Calculated properties

When the (10-10) surface of Ni6Ge2Si (space group P-62m) (11.1 Å film) is calculated with DFT-HSE06 (remark: doubtful: it includes the strain energy of another functional's geometry), the surface energy is 1.93 J/m2. We ran DFT-HSE06 on Ti2Ir3Rh3 (space group P-6m2) and found that its density of states within about 0.4 eV of the Fermi level is 0.558 states/eV per atom. We ran HISS+SOC on the (100) surface of Zn$_{3}$Hg$_{2}$S$_{4}$Se (space group I$\bar{4}$m2, no. 119) (3.9 Å slab) and found that its ionization energy is 6.56 eV. We ran DFT-PBEsol on the (110) surface of WNbTa$_{2}$C$_{4}$ (space group P4mm, no. 99) (6.6 Å slab) and found that its work function is 3.79 eV. We ran vdW-DF3-opt2 on a neutral potassium-site vacancy (V$_{K}$) in Ag$_{3}$Na$_{2}$KP$_{2}$ (space group R$\bar{3}$m, no. 166) (32-atom host supercell, chemical potentials taken from the elemental phases) (remark: doubtful: it includes the strain energy of another functional's geometry) and found that its defect formation energy is 1.98 eV. When germanium replacing gallium (Ge$_{Ga}$) in Al$_{3}$GaP$_{2}$As$_{2}$ (space group Cmm2, no. 35) (1 in every 4 substituted) is calculated with DFT-r2SCAN, the substitution energy is 1.84 eV. When SrPdSi3 (space group Fmm2) is calculated with DFT-PBEsol, the volume is 18.2 Å³/atom. We ran DFT-HSE06 on AuPd$_{6}$Sb$_{2}$ (space group C2/m, no. 12) and found that its density of states within about 0.4 eV of the Fermi level is 0.338 states/eV per atom.